1. clean Si(100)-p(2×2) with buckled dimers, surface Si atom (bonded to 3 Si, and to C of the adsorbate; 0.3 Å below the adsorbate-free surface's top heavy atom) beside reacted AlMe2(OiPr) (split into C4H10AlO (on Si) and CH3 (on Si)), adsorbed at an areal density of 0.85/nm²: r2SCAN on r2SCAN+rVV10 geometries (remark: other products may be lower) Bader charge of Si (ground state) 0.81 e, Bader charge of Si (with the core hole, counting its charge) -0.62 e
2. alpha-quartz SiO2 (P3221), Hg on Si's site, charge -2: r2SCAN Bader charge of Si (one atom 3.4 Å from the defect's centre) 3.20 e, Bader charge of O (one atom 3.7 Å from the defect's centre) -1.62 e, Bader charge of O (mean over 2 atoms 3.8 Å from the defect's centre) -1.62 e